DFT results

With dielectric-dependent PBE0, we obtain for a-B0.8Ba0.2O1.4/4H-SiC (remark: a learned potential made the glass) a computed insulator gap of 8.39 eV.

With r2SCAN+rVV10 with HSE06 band edges, we obtain for rhombohedral Bi2Se3(0001) on cubic PbF2(111) a valence offset (film less substrate) of 1.54 eV and a conduction offset (film less substrate) of -3.66 eV.

Calculations on a tetragonal ThOTe(001)/cubic BaSnO3(100) junction with r2SCAN+rVV10 yield a work of separation of 0.501 J/m², a shortest distance across of 3.14 Å and an interface dipole of -0.952 eV.

With r2SCAN+rVV10 with HSE06 band edges, we obtain for orthorhombic YScO3(100) on monoclinic ZrSe3(001) a valence offset (film less substrate) of -1.27 eV and a conduction offset (film less substrate) of 4.09 eV.